Q: What does HSE06 on r2SCAN geometries give for an O atom (bonded to 3 Ga; 3.05 Å from the defect) at an O vacancy (charge 0; the missing O was bonded to 3 Ga; nearest metals Ga at 1.6 Å, Ga at 1.7 Å, Ga at 2.3 Å, Ga at 3.2 Å and Ga at 3.3 Å) in amorphous gallium zinc oxide with an atomic Ga:Zn ratio of 5:1 (remark: such values missed their lab check; a learned potential made the glass; includes a lasting rearrangement of the glass)?
A: The ¹⁷O QCC (C_Q) is 6.22 MHz.

Q: What does PBEsol on HSE06 geometries give for a Si dangling bond (backed by three N) with Sb in place of the Si (charge 0; 6.6 Å into the amorphous Si3N4 from the interface; nearest its centre are Sb at 0.0 Å, N at 2.1 Å and N at 2.1 Å) in a stack of SiO2/Si3N4 interface (remark: atoms' shifts narrowly missed their lab check; one small model of the interface)?
A: The defect-induced ΔEB(Si 2p) (initial state, one atom 2.9 Å from the defect center, higher of 2 distinct values there) is -0.05 eV, the defect-induced initial-state ΔEB(Si 2p) for one atom at a distance of 3.0 Å from the defect center is -0.14 eV, the change in Si 2p binding energy on introducing the defect (initial-state model, 2-atom average at 3.3 Å from the defect centre) is -0.12 eV, the defect-induced initial-state ΔEB(Si 2p) for one atom at a distance of 3.4 Å from the defect center is 0.06 eV, the defect-induced initial-state ΔEB(N 1s) for one atom at a distance of 3.4 Å from the defect center is 0.07 eV and the defect-induced initial-state Si 2p binding-energy shift for one atom 3.5 Å from the defect center (lower-valued of 2 site types at that distance) is -0.07 eV.

Task: estimate the TASK on r2SCAN geometries result for Sb-doped ZnSe (F-43m, 6.9×10²⁰ cm⁻³, 3.12% of Se sites substituted) (neutral dopant in a -43m configuration, repeated periodically, cell clamped at the dopant-free r2SCAN lattice, SO coupling ignored) (remark: not checked against measurements; another form is close in energy, and other methods may prefer it; its carriers are neither clearly free nor bound; the valence band edge is ill-defined).
Answer: calculated mean energy of the in-gap dopant band (majority spin, VBM = 0) 0.21 eV, calculated lower edge of the majority-spin in-gap impurity band relative to the VBM 0.10 eV, calculated upper limit of the majority-spin band of impurity gap states above the valence-band maximum (VBM) 0.32 eV, degree of filling of the spin-majority impurity band in the forbidden gap 100 %, percentage antimony character of the dopant-induced in-gap band in the majority spin channel 32 % and contribution from the neighbours of Sb to the impurity band in the band gap (majority spin) 15 %

Task: estimate the r²SCAN result for a Si–Y defect pair (Si_La–Y_La) in hexagonal lanthanum sesquioxide (charge +1, C1 but nearly Cs symmetry, local vibrational mode: the 2nd highest of 4) (remark: its lab check passed, but had no case like this).
Answer: harmonic frequency ω 839 cm⁻¹ and harmonic wavenumber for ²⁸Si → ³⁰Si isotopic substitution at the Si atom of the defect 826 cm⁻¹

Q: What does r2SCAN with HSE06 band edges give for a Fe interstitial defect in ordered Ga0.75Al0.25P [No. 215] (atomically ordered alloy, growth limit most favourable to defect formation, iron chemical potential of -0.09 eV measured from the element) (remark: a lower state may be missing; the defect may not keep this charge in a larger cell; not checked against measurements)?
A: The ΔEf(q = -2) with the Fermi energy at the VBM is 7.92 eV.

Task: estimate the r2SCAN+rVV10 on r2SCAN geometries result for a single Sc atom inserted into an amorphous SiN:H network with 20 at.% H (defect charge +2, EF at mid-gap, mean over cells (lowest-energy site in each)) (remark: not checked against measurements; the glass is a bond-switching model; the guest binds to a flaw of the glass in some cells).
Answer: solution energy with respect to elemental bulk Sc -0.23 eV and solution energy referenced to the isolated Sc atom -4.42 eV

Task: estimate the r²SCAN result for an isolated 1.19 nm thick (111) slab of Au (gold) [No. 225] (5-atomic-layer slab, ordered F adsorption on the top side at a coverage of 6.8 × 10¹⁴ atoms/cm², conduction along [1-21] at 300 K) (remark: not checked against measurements).
Answer: ballistic conductance divided by width (Gb/W) 11.4 G₀/nm, ballistic conductance per unit cross-sectional area 0.742 ×10¹⁵ S/m², ballistic conductance per area normalized to the bulk value 0.857, relative conductivity σ/σ_bulk (constant-τ approximation, same τ for both) 0.719 and ballistic conductance normalized to the clean-film value in the same crystallographic direction 0.862

Q: What does r²SCAN give for Cd diffusing interstitially in Ta2AlC [No. 194] (remark: not checked against measurements)?
A: The in-plane migration barrier, (001) plane is 0.16 eV, the Em (3D), upper bound is 11.31 eV and the highest saddle-point energy along the Cd diffusion path relative to bulk Cd is 3.34 eV.